DFT results

## h-BN (space group P63/mmc), B on N's site next to interstitial H, at the measured lattice, charge -1, atom: B with 1 H at 1.21 Å and 3 B at 1.56 to 1.60 Å, part of the defect
r2SCAN ΔSCF results
remark: such values missed their lab check, which had only other elements
B 1s XPS chemical shift relative to the defect-free host: -6.98 eV
B 1s BE shift due to initial-state effects, relative to the perfect lattice: -6.31 eV
final-state contribution to the B 1s core-level shift relative to the perfect crystal: -0.67 eV